Calculated properties

| Formula | Symmetry | Theory | Calculated bandgap [eV] |
|---|---|---|---|
| Ag2VF8 | C2/m | HSE06 | 0.0 |